First-principles data

compound	space group	case	method	remark	net spin moment [μ_B/atom]	experiment
RbNiF3	Pm-3m	-	DFT-HSE06	-	0.00	RbNiF3 (6H hexagonal perovskite, P63/mmc): saturation moment per atom 0.152 μB (4.2 K)
Co₆PtMn	P4/mmm, tetragonal	+1.12% shear strain between [001] and [100]	DFT-PBEsol	not the ground state	1.45	-
CuZnO2	P-4m2	-	LAK	-	0.25	-
GaAlTi₂O₆	R3, rhombohedral	-	DFT-PBEsol	-	0.20	-
MnNaAs	P4/nmm, tetragonal	+2.4% biaxial strain in the (110) plane, other dimensions held	DFT-PBE	-	0.00	-
Cr₄FeZnS₈	F-43m, cubic	-	DFT-PBE	not the ground state	1.12	-
Mn₃W₂Si	P6₃/mmc, hexagonal	-2.4% uniaxial strain along [0001]	AM05	-	0.61	-
MnAuCs₂Cl₆	P-3m1, trigonal	at 6 GPa	DFT-PBEsol	-	0.41	-
Al₂In₂Eu	Imm2, orthorhombic	-	LAK	-	1.40	-
AlFeBi₂O₆	R3, rhombohedral	+2.4% biaxial strain in the (11-20) plane	AM05	-	0.50	-
Fe7Mo	Im-3m	-	LDA (VWN)	-	1.70	-
FeMnIn₂O₆	P-6m2, hexagonal	+3.38% shear strain between [0001] and [1-100]	DFT (LDA)	-	0.86	-